aluminum arsenide AlAs (P4₂/mnm), uniaxial strain ε = -1.2% along [110]; GFN1-xTB (tight binding); elastic strain energy: 0.550 meV/atom; σ_uniaxial (tensile > 0): -0.616 GPa
CsBrF₂ (R-3m), -0.75% biaxial strain parallel to (0001); AM05; elastic strain energy: 0.416 meV/atom; mean biaxial stress (tension positive): -0.124 GPa
Hg₃ZnS₂Te₂ (Pmm2), -1.2% biaxial strain parallel to (001); PBEsol; elastic strain energy: 1.242 meV/atom; mean biaxial stress (tension positive): -0.597 GPa
Zn₄SSe₃ (I-42m), uniaxial strain ε = -1% along [001]; r2SCAN+rVV10+SOC; elastic strain energy: 0.346 meV/atom; σ_uniaxial (tensile > 0): -0.506 GPa
4H-ZnS (P63mc), +6.75% shear strain between [1-100] and [11-20]; PBEsol; elastic strain energy: 9.199 meV/atom; τ_shear: 2.270 GPa
Al₃NPAs (Imm2), -1% biaxial strain parallel to (001); PBEsol; elastic strain energy: 1.541 meV/atom; mean biaxial stress (tension positive): -1.456 GPa
indium gallium nitride InGaN₂ (R-3m), ε_biax = +1.6% in the (10-10) plane, all other strains zero; GFN1-xTB (tight binding); elastic strain energy: 5.429 meV/atom; mean biaxial stress (tension positive): 4.163 GPa
orthorhombic perovskite BaTiO₃, under +4.5% shear between [010] and [001]; r²SCAN; elastic strain energy: 1.652 meV/atom; τ_shear: 0.619 GPa
Y₈Si₅C (I-4), ε_biax = +2.4% in the (001) plane, all other strains zero; PET-OMat-S (machine-learned potential); elastic strain energy: 13.52 meV/atom; mean biaxial stress (tension positive): 3.651 GPa
Ta2Co3Cu (R-3m), +4.5% shear strain between [0001] and [1-100]; CHGNet 0.3.0 (machine-learned potential); elastic strain energy: 3.519 meV/atom; τ_shear: 2.052 GPa
Mo₃S₃Se₂Te (P3m1), uniaxial strain ε = +1.6% along [1-100]; BEEF-vdW; elastic strain energy: 2.438 meV/atom; σ_uniaxial (tensile > 0): 2.327 GPa
Co₂PtNiAlSi (I2₁2₁2₁), -0.5% biaxial strain parallel to (100); PET-OMAD-S (machine-learned potential); elastic strain energy: 0.499 meV/atom; mean biaxial stress (tension positive): -1.221 GPa
indium gallium aluminum arsenide InGa₂AlAs₄ (Pmm2), +2.4% biaxial strain parallel to (100); r2SCAN+D3(BJ)-ATM; elastic strain energy: 12.67 meV/atom; mean biaxial stress (tension positive): 3.447 GPa
CdIn₄P₄Se (R3m), under +2.4% shear between [1-100] and [11-20]; r²SCAN; elastic strain energy: 1.594 meV/atom; τ_shear: 0.808 GPa
trigonal silver dicyanamide (AgC₂N₃), uniaxial strain ε = +3% along [1-100]; PBEsol; elastic strain energy: 0.361 meV/atom; σ_uniaxial (tensile > 0): 0.262 GPa
SrBi2O4 (R-3m), +4.5% uniaxial strain along [11-20]; PBEsol+D3(BJ); elastic strain energy: 4.122 meV/atom; σ_uniaxial (tensile > 0): 1.540 GPa
K2PtS2 (Immm), +3% biaxial strain in the (010) plane; PBEsol; elastic strain energy: 12.43 meV/atom; mean biaxial stress (tension positive): 2.737 GPa
HgZn3SeTe3 (Pmm2), +1.12% shear strain between [100] and [010]; r²SCAN; elastic strain energy: 0.158 meV/atom; τ_shear: 0.159 GPa
cubic antiperovskite Ca₃SnO, [111] axis strained by -4.5%, remaining dimensions unchanged; rev-vdW-DF2; elastic strain energy: 19.50 meV/atom; σ_uniaxial (tensile > 0): -6.454 GPa
wurtzite MgTe (P6₃mc), uniaxial strain ε = -3% along [11-20]; BLYP; elastic strain energy: 4.056 meV/atom; σ_uniaxial (tensile > 0): -1.193 GPa
ytterbium nickel silicide YbNi₂Si₂ (I4/mmm), +0.75% biaxial strain parallel to (100); MACE-MPA-0 (machine-learned potential); elastic strain energy: 1.133 meV/atom; mean biaxial stress (tension positive): 1.571 GPa
Cd₄SSeTe₂ (R3m), +1% biaxial strain parallel to (0001); PBEsol; elastic strain energy: 1.447 meV/atom; mean biaxial stress (tension positive): 0.767 GPa
RbAlPH (P6₃mc), +3% biaxial strain parallel to (0001); rev-vdW-DF2; elastic strain energy: 12.28 meV/atom; mean biaxial stress (tension positive): 2.880 GPa
magnesium cadmium zinc sulfide MgCdZnS₃ (P3m1), -2.4% biaxial strain parallel to (0001); r²SCAN; elastic strain energy: 9.746 meV/atom; mean biaxial stress (tension positive): -2.862 GPa
La3CuSnSe7 (P63), +2.4% biaxial strain in the (0001) plane; r²SCAN; elastic strain energy: 7.191 meV/atom; mean biaxial stress (tension positive): 1.838 GPa
cadmium tin zinc telluride CdSnZn₂Te₄ (I-4), uniaxial strain ε = +1.5% along [001]; r²SCAN; elastic strain energy: 0.414 meV/atom; σ_uniaxial (tensile > 0): 0.267 GPa
calcium gold nitride Ca₃AuN (Pm-3m), uniaxial strain ε = -1.2% along [001]; PET-MAD-S 1.6 (machine-learned potential); elastic strain energy: 1.016 meV/atom; σ_uniaxial (tensile > 0): -1.218 GPa
Li2O (P42/mnm), +3% biaxial strain in the (001) plane, other dimensions held; PBEsol; elastic strain energy: 6.050 meV/atom; mean biaxial stress (tension positive): 3.929 GPa
barium nickel oxide BaNiO₃ (P6₃mc), uniaxial strain ε = +3% along [11-20]; optB88-vdW (remark: doubtful); elastic strain energy: 5.203 meV/atom; σ_uniaxial (tensile > 0): 4.081 GPa
CsH2N (Cm), +2% biaxial strain in the (100) plane; vdW-DF2; elastic strain energy: 0.748 meV/atom; mean biaxial stress (tension positive): 0.429 GPa
Ga2NAs (P3m1), +1.5% biaxial strain in the (11-20) plane, other dimensions held; LDA; elastic strain energy: 5.435 meV/atom; mean biaxial stress (tension positive): 3.639 GPa
beryllium zinc mercury sulfide Be₂ZnHgS₄ (P-42m), -0.5% biaxial strain parallel to (001); r²SCAN; elastic strain energy: 0.304 meV/atom; mean biaxial stress (tension positive): -0.539 GPa